DFT results

Compound; Symmetry; Method; Calculated lowest direct bandgap [eV]
MgZnSSe; P3m1; PBEsol0; 3.658